First-principles data

## BN (boron nitride) in #187, at 300 K
r2SCAN+rVV10 results
lattice thermal conductivity: 210 W/m-K
isotopically pure κph: 270 W/m-K
κ_lat (grain size 100 nm): 110 W/m-K
phonon thermal diffusivity: 120 mm²/s
heat capacity at constant volume (Cv): 1.85 MJ/(m³ K)
anharmonic phonon line width in % of frequency (heat-capacity-weighted average): 0.43
experiment: BN (phase not stated): thermal conductivity 60 W/(m K) (ceramic, 298 to 373 K)

## Zr2Ru3Sb2 in R3m, at 300 K
r2SCAN results
lattice thermal conductivity: 11 W/m-K
isotopically pure κph: 12 W/m-K
κ_lat (grain size 100 nm): 7.6 W/m-K
phonon thermal diffusivity: 5.3 mm²/s
heat capacity at constant volume (Cv): 2.13 MJ/(m³ K)
anharmonic phonon line width in % of frequency (heat-capacity-weighted average): 0.39

## AlZnAsSe in #160, at 600 K
r2SCAN results
phonon thermal conductivity along the a axis: 8.6 W/m-K
lattice thermal conductivity along the b axis: 8.6 W/m-K
κL along c: 7.1 W/m-K

## HfBaN2 in #129, at 600 K
r2SCAN results
lattice thermal conductivity: 3.2 W/m-K
isotopically pure κph: 3.2 W/m-K
κ_lat (grain size 100 nm): 2.7 W/m-K
phonon thermal diffusivity: 1.5 mm²/s
heat capacity at constant volume (Cv): 2.18 MJ/(m³ K)
anharmonic phonon line width in % of frequency (heat-capacity-weighted average): 4.0